formula & space group & theory & Reuss bulk modulus K$_{R}$ at 300 K (r2SCAN) [GPa] & experiment \\
\hline
spinel Ga$_{2}$MgO$_{4}$ & Fd$\bar{3}$m & r²SCAN, Reuss's bound at 300 K & 178.7 & bulk modulus = 192 GPa (spinel, single crystal, 298 K, derived from measured elastic stiffnesses) \\
Ni-Cd compound NiCd & Fd$\bar{3}$m & r²SCAN, Reuss's bound at 300 K & 98.1 & - \\